DFT results

rev-vdW-DF2//r²SCAN+rVV10 gives the reaction Al(OiPr)* + F* + iPrOH(g) → Al(OiPr)2* + HF(g) at the added Al atom (originally bonded to 5 F) on alpha-AlF₃ (011̄2) slab with one surplus AlF₃ formula unit on the surface (1.92 nm² surface cell) (remark: not checked against measurements) an energy change on ligand uptake of -0.08 eV.